Computed values

crystal, symmetry, functional, remark, total energy with respect to the face-centered cubic phase [meV atom⁻¹]
Xe, P63/mmc, DFT (LDA), doubtful: it includes the strain energy of another functional's geometry, -2.14